Simulation summary

Task: estimate the TM result for molybdenum substituting for tungsten (site 2 of 2) in W2Ru3Co3 (P-6m2) (site fraction 1/6).
Answer: density of states within about 0.4 eV of the Fermi level 0.887 states/eV per atom

Q: What does HSE06 give for a neutral La vacancy (next to 2 As and 4 Se) in La2AsSe (P4/mmm) (32-atom cell, from the pure elements) (remark: doubtful: it includes the strain energy of another functional's geometry)?
A: The defect formation energy is 3.0 eV.

Task: estimate the HSE06 result for a neutral native lithium interstitial in Li3As (trilithium arsenide) (P6_3/mmc) (24-site supercell, μ_As at the As-rich limit) (remark: doubtful: it includes the strain energy of another functional's geometry).
Answer: defect formation energy 2.0 eV

Q: What does LDA give for silver substituting for tin in berndtite (stannic sulfide) (P-3m1) (site fraction 1/9) (remark: doubtful: it includes the strain energy of another functional's geometry)?
A: The substitution energy is 2.5 eV.